First-principles data

Q: What does DFT-HSE06 give for GdCu4Ga (F-43m, cubic)?
A: The largest atomic spin magnetic moment is 6.895 μB.